Simulation summary

Q: What does r2SCAN give for Fe2CuGe (P4/mmm)?
A: The mean atomic volume is 12 Å^3/atom.

Q: What does r2SCAN give for Cu1 Mg1 Mo2 N3 (Pm)?
A: The mean atomic volume is 10 Å^3/atom.